Crystal & Symmetry & Case & Method & Remark & Substitutional energy [eV] \\
\hline
Rh2Pd & I4/mmm & Ni substituting for Rh, 1 in 18 & PET-OMat-S (machine-learned potential) & - & 0.10 \\
tetragonal CaMg$_{2}$Pd$_{9}$ & P4/mmm, No. 123 & substitutional gold on the palladium site (Au$_{Pd}$) (site 3 of 4), site fraction 1/18 & BLYP & doubtful: it includes the strain energy of another functional's geometry & -0.16 \\
rhombohedral Sc$_{2}$GeTe & R3m, No. 160 & substitutional antimony on the tellurium site (Sb$_{Te}$), site fraction 1/7 & LDA & doubtful: it includes the strain energy of another functional's geometry & 1.00 \\
tetragonal Pd$_{2}$NiAu & P4/mmm, No. 123 & substitutional zinc on the gold site (Zn$_{Au}$), site fraction 1/8 & r2SCAN & doubtful: it includes the strain energy of another functional's geometry & -0.77 \\
HfSnS4 & C2/m & Sb substituting for Sn, 1 in 6 & r2SCAN+D3(BJ) & - & 0.79 \\
trigonal Al$_{4}$PAsSb$_{2}$ & P3m1, No. 156 & substitutional titanium on the aluminum site (Ti$_{Al}$) (next to 1 As and 3 Sb), site fraction 1/36 & PBEsol & - & 1.05 \\
monoclinic MgCu$_{2}$SiS$_{2}$Se$_{2}$ & C2, No. 5 & substitutional arsenic on the sulfur site (As$_{S}$), site fraction 1/8 & MS0 & doubtful: it includes the strain energy of another functional's geometry & 1.76 \\
HfSb2 & I4/mcm & Zr substituting for Hf, 1 in 8 & GAM & doubtful: it includes the strain energy of another functional's geometry & -0.42 \\
cubic Ti$_{4}$Co$_{7}$Ge$_{6}$ & Im-3m, No. 229 & substitutional vanadium on the germanium site, site fraction 1/12 & optPBE-vdW & doubtful: it includes the strain energy of another functional's geometry & 0.93 \\
monoclinic In$_{7}$GaP$_{6}$Sb$_{2}$ & Cm, No. 8 & substitutional mercury on the indium site (Hg$_{In}$) (site 4 of 5), site fraction 1/14 & LDA & doubtful: it includes the strain energy of another functional's geometry & 0.96 \\
monoclinic Zn$_{6}$SeTe$_{5}$ & Cm, No. 8 & substitutional gold on the zinc site (Au$_{Zn}$) (site 3 of 6), site fraction 1/18 & PBEsol & - & 1.46 \\
spinel TiS$_{2}$ & - & substitutional germanium on the titanium site (Ge$_{Ti}$), site fraction 1/16 & rMS-RPBEl & doubtful: it includes the strain energy of another functional's geometry & 3.83 \\
monoclinic AlB$_{2}$N$_{3}$ & Pm, No. 6 & substitutional antimony on the nitrogen site (Sb$_{N}$) (site 4 of 6), site fraction 1/36 & HSE06 & doubtful: it includes the strain energy of another functional's geometry & 10.09 \\
tetragonal Sc$_{12}$TiIn$_{3}$ & P4/mmm, No. 123 & substitutional magnesium on the indium site (Mg$_{In}$) (site 1 of 2), site fraction 1/6 & r2SCAN+SOC & - & 1.45 \\
triclinic Pb$_{7}$STe$_{6}$ & P-1, No. 2 & substitutional sodium on the lead site (Na$_{Pb}$) (site 4 of 4), site fraction 1/14 & rMS-RPBEl & doubtful: it includes the strain energy of another functional's geometry & -0.61 \\
L10 CoPt & - & substitutional zirconium on the cobalt site (Zr$_{Co}$), site fraction 1/16 & PET-OMat-S (machine-learned potential) & - & -2.18 \\
orthorhombic In$_{4}$NP$_{3}$ & Amm2, No. 38 & substitutional silicon on the indium site (Si$_{In}$) (next to 4 P), site fraction 1/16 & HSE06 & doubtful: it includes the strain energy of another functional's geometry & -0.72 \\
stannite Cu2CdSnSe4 & I-42m & Ge substituting for Se, 1 in 16 & r2SCAN+D3(BJ) & - & 2.26 \\
orthorhombic LaVO$_{3}$ & - & substitutional cerium on the vanadium site (Ce$_{V}$), site fraction 1/8 & PBEsol & not the ground state; doubtful & -0.13 \\
V2Mo2Ge3Si5 & Amm2 & Mn substituting for V (next to 3 Ge and 7 Si), 1 in 6 & MS-B86bl & doubtful: it includes the strain energy of another functional's geometry & 0.62 \\
monoclinic Sr$_{9}$CaSi$_{6}$ & C2/m, No. 12 & substitutional scandium on the strontium site (Sc$_{Sr}$) (4-fold site), site fraction 1/18 & GAM & doubtful: it includes the strain energy of another functional's geometry & -0.10 \\
monoclinic Sr$_{2}$AuIn$_{3}$ & Cm, No. 8 & substitutional cadmium on the indium site (Cd$_{In}$) (site 3 of 3), site fraction 1/12 & SevenNet-l3i5 (machine-learned potential) & - & 0.14 \\
Y2CN2O2 & P63/mmc & Al substituting for C, 1 in 6 & r2SCAN & - & 3.78 \\
In5Ga3Se4S4 & P1 & I substituting for Se (site 2 of 4), 1 in 8 & optB86b-vdW & doubtful: it includes the strain energy of another functional's geometry & 0.94 \\